amorphous InGaZnO4 (cooled at 3 K/ps), O atom (bonded to 1 Ga and 2 Zn; 2.95 Å from the defect) at an O vacancy holding one H (charge +1; as H on metal; the missing O was bonded to 3 In; nearest metals In at 2.1 Å, In at 2.1 Å, In at 2.2 Å, Zn at 2.9 Å and Ga at 3.4 Å) / r²SCAN (remark: not checked against measurements; a learned potential made the glass; without the cell's charged background, about 0.2 eV higher per unit of positive charge; with the core hole its sign may differ) / ΔEB(O 1s, initial state) with respect to the pristine-film O average: -0.03 eV / initial-state ΔBE(O 1s) vs. the same atom without the defect: 0.26 eV
amorphous multicomponent oxide with In, Ga and Zn cations in a mole ratio of 1:3:2, O atom (bonded to 2 Ga and 1 Zn; 3.11 Å from the defect) at interstitial H (charge -1; as a hydroxyl; nearest metals Ga at 2.5 Å, Zn at 2.5 Å, Ga at 2.6 Å, In at 3.0 Å and Zn at 3.4 Å) / r²SCAN (remark: not checked against measurements; a learned potential made the glass; metals trap two of the electrons, and in HSE06 such forms are almost never as stable as charge +1; without the cell's charged background, about 0.2 eV higher per unit of positive charge; with the core hole its sign may differ) / ΔEB(O 1s, initial state) with respect to the pristine-film O average: 0.22 eV / initial-state ΔBE(O 1s) vs. the same atom without the defect: 0.02 eV
amorphous multicomponent oxide with In, Ga and Zn cations in a mole ratio of 3:1:1, O atom (bonded to 3 In and 1 Zn; 1.63 Å from the defect) at interstitial H (charge +1; as a hydroxyl; nearest metals In at 2.4 Å, In at 2.8 Å, Zn at 2.8 Å, In at 2.8 Å and In at 2.9 Å) / r²SCAN (remark: not checked against measurements; a learned potential made the glass; without the cell's charged background, about 0.2 eV higher per unit of positive charge; with the core hole its sign may differ) / ΔEB(O 1s, initial state) with respect to the pristine-film O average: -0.13 eV / initial-state ΔBE(O 1s) vs. the same atom without the defect: 0.28 eV
a-In2O3, O atom (bonded to 4 In; 3.98 Å from the defect) at interstitial H (charge -1; as a hydroxyl; nearest metals In at 2.6 Å, In at 2.7 Å, In at 3.0 Å, In at 3.2 Å and In at 3.2 Å) / r²SCAN (remark: not checked against measurements; a learned potential made the glass; it may ionize in a larger cell; metals trap two of the electrons, and in HSE06 such forms are almost never as stable as charge +1; includes a lasting rearrangement of the glass; without the cell's charged background, about 0.2 eV higher per unit of positive charge; with the core hole its sign may differ) / ΔEB(O 1s, initial state) with respect to the pristine-film O average: 0.31 eV / initial-state ΔBE(O 1s) vs. the same atom without the defect: 0.09 eV
amorphous InGaO_x (In/Ga = 1/2), O atom (bonded to 1 In and 2 Ga; 2.89 Å from the defect) at an O vacancy (charge 0; the missing O was bonded to 4 Ga; nearest metals Ga at 1.8 Å, Ga at 2.1 Å, Ga at 2.3 Å, Ga at 2.3 Å and Ga at 3.2 Å) / r²SCAN (remark: not checked against measurements; a learned potential made the glass; with the core hole its sign may differ) / ΔEB(O 1s, initial state) with respect to the pristine-film O average: -0.28 eV / initial-state ΔBE(O 1s) vs. the same atom without the defect: -0.11 eV
amorphous multicomponent oxide with In, Ga and Zn cations in a mole ratio of 3:1:2, O atom (neighbours Zn at 1.93 Å (which has 3 O), In at 2.03 Å (5 O), In at 2.06 Å (5 O); 2.8 Å from the defect) at interstitial H (charge -1; as H on metal; nearest metals Zn at 1.6 Å, Zn at 1.7 Å, Ga at 3.1 Å, In at 3.3 Å and In at 3.3 Å) / r²SCAN (remark: not checked against measurements; a learned potential made the glass; usually not the lowest form at this charge; without the cell's charged background, about 0.2 eV higher per unit of positive charge; with the core hole its sign may differ) / ΔEB(O 1s, initial state) with respect to the pristine-film O average: -0.40 eV / initial-state ΔBE(O 1s) vs. the same atom without the defect: -0.77 eV
amorphous multicomponent oxide with In, Ga and Zn cations in a mole ratio of 10:1:1, O atom (bonded to 3 In and 1 Ga; 3.52 Å from the defect) at an O vacancy (charge +2; the missing O was bonded to 3 In and 1 Zn; nearest metals Zn at 2.1 Å, In at 2.2 Å, In at 2.3 Å, In at 2.3 Å and Ga at 3.4 Å) / r²SCAN (remark: not checked against measurements; a learned potential made the glass; without the cell's charged background, about 0.2 eV higher per unit of positive charge; with the core hole its sign may differ) / ΔEB(O 1s, initial state) with respect to the pristine-film O average: 0.06 eV / initial-state ΔBE(O 1s) vs. the same atom without the defect: -0.10 eV
amorphous InZnO_x (In/Zn = 1/3), O atom (of a hydroxyl; neighbours Zn at 1.98 Å (which has 4 O), Zn at 2.05 Å (4 O), Zn at 2.21 Å (4 O); H at 0.969 Å; 0.97 Å from the defect) at interstitial H (charge +1; as a hydroxyl; nearest metals Zn at 2.4 Å, Zn at 2.4 Å, Zn at 2.5 Å, Zn at 2.9 Å and Zn at 2.9 Å) / r²SCAN (remark: not checked against measurements; a learned potential made the glass; without the cell's charged background, about 0.2 eV higher per unit of positive charge; with the core hole its sign may differ) / ΔEB(O 1s, initial state) with respect to the pristine-film O average: 1.22 eV / initial-state ΔBE(O 1s) vs. the same atom without the defect: 1.85 eV
amorphous In-Ga-Zn oxide (In:Ga:Zn = 4:1:1), O atom (bonded to 4 In; 2.75 Å from the defect) at an O vacancy holding one H (charge -1; as H on metal; the missing O was bonded to 4 In; nearest metals In at 1.8 Å, In at 2.0 Å, In at 2.6 Å, In at 2.8 Å and In at 3.4 Å) / r²SCAN (remark: not checked against measurements; a learned potential made the glass; it may ionize in a larger cell; metals trap two of the electrons, and in HSE06 such forms are almost never as stable as charge +1; without the cell's charged background, about 0.2 eV higher per unit of positive charge; with the core hole its sign may differ) / ΔEB(O 1s, initial state) with respect to the pristine-film O average: 0.53 eV / initial-state ΔBE(O 1s) vs. the same atom without the defect: -0.19 eV
amorphous InZnO_x (In/Zn = 1/1), O atom (bonded to 3 In and 1 Zn; to 2 In and 1 Zn without the defect; 3.62 Å from the defect) at interstitial H (charge -1; as a hydroxyl; nearest metals In at 2.6 Å, In at 2.6 Å, Zn at 2.7 Å, In at 2.7 Å and Zn at 2.7 Å) / r²SCAN (remark: not checked against measurements; a learned potential made the glass; the structure isn't a minimum in HSE06; it may ionize in a larger cell; metals trap two of the electrons, and in HSE06 such forms are almost never as stable as charge +1; includes a lasting rearrangement of the glass; without the cell's charged background, about 0.2 eV higher per unit of positive charge; with the core hole its sign may differ) / ΔEB(O 1s, initial state) with respect to the pristine-film O average: -0.27 eV / initial-state ΔBE(O 1s) vs. the same atom without the defect: -0.09 eV
a-Ga2O3, O atom (bonded to 3 Ga; 3.88 Å from the defect) at interstitial H (charge +1; as a hydroxyl; nearest metals Ga at 2.4 Å, Ga at 2.6 Å, Ga at 2.6 Å, Ga at 3.1 Å and Ga at 3.4 Å) / r²SCAN (remark: not checked against measurements; a learned potential made the glass; includes a lasting rearrangement of the glass; without the cell's charged background, about 0.2 eV higher per unit of positive charge; with the core hole its sign may differ) / ΔEB(O 1s, initial state) with respect to the pristine-film O average: -0.21 eV / initial-state ΔBE(O 1s) vs. the same atom without the defect: -0.02 eV
amorphous multicomponent oxide with In, Ga and Zn cations in a mole ratio of 2:1:2, O atom (bonded to 2 In and 2 Zn; 2.93 Å from the defect) at interstitial H (charge +1; as a hydroxyl; nearest metals In at 2.5 Å, In at 2.7 Å, In at 2.8 Å, Zn at 2.8 Å and In at 2.9 Å) / r²SCAN (remark: not checked against measurements; a learned potential made the glass; includes a lasting rearrangement of the glass; without the cell's charged background, about 0.2 eV higher per unit of positive charge; with the core hole its sign may differ) / ΔEB(O 1s, initial state) with respect to the pristine-film O average: 0.15 eV / initial-state ΔBE(O 1s) vs. the same atom without the defect: 0.11 eV